Calculated properties

| Compound | Case | Method | net spin within the atom's Voronoi cell [electrons] |
|---|---|---|---|
| m-hafnium oxide | lanthanum-niobium pair (La_{Hf}–Nb_{Hf}), charge +2, spin 1, about C1 symmetry, nucleus: Hf with 7 O at 2.00 to 2.42 Å, 7.44 Å from the atom with the most spin | DD-PBE0 on HSE06 geometries | -0.013 |